compound & symmetry & method & volume [Å³ per atom] \\
\hline
FeCoP & Pnma & DFT (r2SCAN) & 11 \\
NaBiS$_2$ & I4$_1$/amd & DFT (r2SCAN) & 23 \\